Simulation summary

BrFILa [R3m, #160] by rVV10 => enthalpy of formation -2.9 eV atom⁻¹
Al2SeSn [I-42d, #122] by DFT-r2SCAN => enthalpy of formation -0.3 eV atom⁻¹
C3Hf2Ta2 [I4/mmm, #139] by DFT (LDA) (remark: doubtful: it includes the strain energy of another functional's geometry) => enthalpy of formation -0.7 eV atom⁻¹
H2Mg2O3 [P-3m1, #164] by r²SCAN+D3(BJ) => enthalpy of formation -2.2 eV atom⁻¹
MgPb4S5 [R3m, #160] by PET-OMAD-S (machine-learned potential) => enthalpy of formation -0.5 eV atom⁻¹
GeO8Si2Sn [Cmmm, #65] by r²SCAN+rVV10 => enthalpy of formation -2.3 eV atom⁻¹
MgSc3Cu2 [P4/mmm] by DFT-HSE06 => enthalpy of formation -0.2 eV atom⁻¹
KPt2Se3 [R-3m, #166] by DFT-PBEsol => enthalpy of formation -0.6 eV atom⁻¹
InMg6Sn [P-6m2, #187] by AM05 => enthalpy of formation -0.1 eV atom⁻¹
RhNiAs [F-43m] by AM05 => enthalpy of formation -0.3 eV atom⁻¹
ZnYSn2 [P4/mmm] by MACE-MPA-0 (machine-learned potential) => enthalpy of formation -0.4 eV atom⁻¹
indium phosphate [I-4, #82] by DFT-HSE06 => enthalpy of formation -2.1 eV atom⁻¹
AuIRb2 [P4/mmm, #123] by DFT-PBEsol => enthalpy of formation -0.8 eV atom⁻¹
Sr2ZrSnO6 [Pm] by DFT-PBEsol => enthalpy of formation -2.7 eV atom⁻¹
Hg5Te7Zn2 [I-4m2, #119] by DFT-PBEsol => enthalpy of formation -0.2 eV atom⁻¹
Ba3In4O9 [R3, #146] by MACE-MPA-0+D3(BJ) (machine-learned potential) => enthalpy of formation -2.2 eV atom⁻¹
Cd2MgS3SeZn [Cm, #8] by PET-OMAD-S (machine-learned potential) => enthalpy of formation -0.8 eV atom⁻¹
Ag2HfBr5Cl [Cm] by r²SCAN+rVV10 => enthalpy of formation -1.3 eV atom⁻¹
ordered Sn0.375Ge0.625 [I-42m, #121] by DFT-r2SCAN => enthalpy of formation 0.3 eV atom⁻¹
CsH2IS [Pmma, #51] by DFT-PBEsol => enthalpy of formation -0.8 eV atom⁻¹
Ru2Sc3Zn [P4/mmm, #123] by DFT-PBEsol => enthalpy of formation -0.5 eV atom⁻¹
AgAl3Co2 [P4/mmm, #123] by LAK => enthalpy of formation -0.2 eV atom⁻¹
TiOsGa2 [F-43m] by vdW-DF-C09 (remark: doubtful: it includes the strain energy of another functional's geometry) => enthalpy of formation -0.2 eV atom⁻¹
Cd2SSe4Zn3 [R3m, #160] by DFT-r2SCAN => enthalpy of formation -0.8 eV atom⁻¹